Computed values

rock-salt CaO (Fm-3m) by r2SCAN meta-GGA => √⟨u²⟩ per Cartesian component for Ca at 298 K 0.070 Å, √⟨u²⟩ per Cartesian component for O at 298 K 0.076 Å